First-principles data

r2SCAN+rVV10 predicts that SiO2(101)-supported Sn_5 (α-cristobalite phase, 2.4 –OSiMe3 and 2.4 –OH per nm² of surface) (lowest heaped or upright form) (remark: may include a change of the surface itself) has a minimum intra-cluster Sn-Sn bond length of 2.80 angstrom, a distance to the nearest surface H atom of 3.02 angstrom, an overall charge state of the cluster from Bader charge analysis of 0.11 e, a cluster net spin magnetic moment from Hirshfeld analysis of 0.0 Bohr magnetons and a binding energy of the cluster to the surface, relative to the free cluster in the same frozen geometry (positive if bound) of 0.55 eV.